Simulation summary

[HSE06] silicon diffusion via Si⁰-Si²⁺-O at the model A SiO2/Si(001) interface (entry 22, Si-Si bond length 2.38 Å, Si-O-Si bond angle 139°): formation energy with respect to the atom in crystalline silicon = 3.93 eV
[HSE06] (001) Si/SiO2 interface (model B) with boron diffusing along Si³⁺-Si³⁺-O (entry #2, Si-Si = 2.26 Å, Si-O-Si = 125°): formation energy with respect to the atom in crystalline silicon = 4.13 eV, total-energy change for the migration step = -2.57 eV, migration energy = 0.29 eV
[r²SCAN (VASP, relaxed, cutoff ev: 700)] O hopping along Si³⁺-O-Si³⁺ at a Si(111)/SiO2 interface, model E (across 12: Si-O-Si 128°): formation energy with respect to the atom in crystalline silicon = 4.19 eV
[HSE06 (CP2K, on relaxed structures, arrangements: 3, auxiliary basis: admm-tzp, force limit: 0.015)] atom of germanium migrating along Si(0)–Si(II)–O at the model A (001) Si–SiO2 interface (entry 38, 2.34 Å Si–Si bond, 143° Si–O–Si angle): formation energy with respect to the atom in crystalline silicon = 4.94 eV
[HSE06] arsenic migrating across the O–Si(IV)–O unit around site 105 (144° and 167° Si–O–Si bridges) in SiO2 glass with a single oxygen vacancy: formation energy with respect to the atom in crystalline silicon = 3.69 eV
[r²SCAN (VASP, relaxed, arrangements: 3)] Si(110)/SiO2 interface model A with Sb migrating along the 131° Si3+–O–Si4+ linkage across site 6: formation energy with respect to the atom in crystalline silicon = 2.67 eV
[r²SCAN (CP2K, relaxed, mesh: 1, repeats: 2x2x1, spin orbit: False)] atom of gallium migrating along Si(0)–Si(II)–O at the model A (001) Si–SiO2 interface (entry 57, 2.32 Å Si–Si bond, 148° Si–O–Si angle): formation energy with respect to the atom in crystalline silicon = 2.93 eV
[HSE06] Si migration along the Si⁰–Ge–O pathway (Ge substituted for Si³⁺) at the Si(110)/SiO2 interface (model D, entry 28, Si–Si distance 2.34 Å, Si–O–Si angle 139°): formation energy with respect to the atom in crystalline silicon = 3.66 eV, total-energy change for the migration step = 0.670 eV, migration energy = 0.88 eV